Simulation summary

According to r2SCAN meta-GGA, rhombohedral Ni$_{3}$MgH$_{6}$ (10$\bar{1}$7) in R3 (no spin) has a specific surface energy of 0.77 J/m^2.